Calculated properties

Ir2CoNi in I-4m2 by DFT-r2SCAN → lowest zone-centre optic mode frequency (negative when imaginary) 152.6 1/cm
Ra2LaOsO6 in Fm-3m by DFT-PBEsol (remark: not the ground state) → lowest zone-centre optic mode frequency (negative when imaginary) 39.55 1/cm
Sn₄S₅ in I4/m, No. 87 by DFT-r2SCAN → lowest zone-centre optic mode frequency (negative when imaginary) 58.31 1/cm
KCdBiCl6 in P312 by MACE-MPA-0 (machine-learned potential) → lowest zone-centre optic mode frequency (negative when imaginary) 37.04 1/cm
Hf₃TiS₄Se₄ in Pm, No. 6 by SevenNet-0+D3(BJ) (machine-learned potential) → lowest zone-centre optic mode frequency (negative when imaginary) 36.72 1/cm
LaMn2SiN in Cmcm by DFT-PBEsol (remark: not the ground state) → lowest zone-centre optic mode frequency (negative when imaginary) 128.8 1/cm
Ca2AlBiO6 in P21/c by DFT-PBEsol → lowest zone-centre optic mode frequency (negative when imaginary) 92.05 1/cm
CsSnF₃ in Pnma, No. 62 by DFT-PBEsol (remark: doubtful: this method may have relaxed the cell to another structure than the given one) → lowest zone-centre optic mode frequency (negative when imaginary) 14.96 1/cm
Sb₃Se₄ in R-3m, No. 166 by DFT (LDA) → lowest zone-centre optic mode frequency (negative when imaginary) 47.64 1/cm
Ti3In2Se6 in C2/m by MACE-MPA-0 (machine-learned potential) → lowest zone-centre optic mode frequency (negative when imaginary) 36.46 1/cm
ordered Mg₁.₅Zn₁.₅La in R3m, No. 160 by PET-OMAD-S (machine-learned potential) → lowest zone-centre optic mode frequency (negative when imaginary) 51.99 1/cm
Au3Sn3Bi in R-3 by DFT-PBEsol → lowest zone-centre optic mode frequency (negative when imaginary) 19.61 1/cm
Ag2CdSiSeTe3 in Cm by PET-OMat-S+D3(BJ) (machine-learned potential) → lowest zone-centre optic mode frequency (negative when imaginary) 15.77 1/cm
ScMnRh₂ in Fm-3m, No. 225 by SevenNet-l3i5 (machine-learned potential) → lowest zone-centre optic mode frequency (negative when imaginary) 106.5 1/cm
TiTa4Nb5 in P4/mmm by PET-OMat-S (machine-learned potential) → lowest zone-centre optic mode frequency (negative when imaginary) 19.78 1/cm
RhClI₂ in C2/m, No. 12 by rVV10 → lowest zone-centre optic mode frequency (negative when imaginary) 47.43 1/cm
MgPt2In in I4/mmm by DFT-PBEsol → lowest zone-centre optic mode frequency (negative when imaginary) 82.40 1/cm
Ba₂Zn₂O₂SeTe in P3m1, No. 156 by SevenNet-l3i5 (machine-learned potential) → lowest zone-centre optic mode frequency (negative when imaginary) 37.96 1/cm
Hf₅Ru₄In in P4/mmm, No. 123 by DFT-PBEsol → lowest zone-centre optic mode frequency (negative when imaginary) 44.02 1/cm
AgGa₂Al₃ in C2/m, No. 12 by PET-OMAD-S (machine-learned potential) → lowest zone-centre optic mode frequency (negative when imaginary) 58.30 1/cm
Ag4CuZn5 in P4/mmm by DFT-PBEsol → lowest zone-centre optic mode frequency (negative when imaginary) 51.86 1/cm
Ba3Al2GeSi in Imm2 by PET-MAD-S 1.6 (machine-learned potential) → lowest zone-centre optic mode frequency (negative when imaginary) 55.87 1/cm
Zr₆PtPd in I4/mmm, No. 139 by EAM (force field) → lowest zone-centre optic mode frequency (negative when imaginary) 64.79 1/cm
Mg4NiAu2 in R-3m by DFT-PBEsol → lowest zone-centre optic mode frequency (negative when imaginary) 55.74 1/cm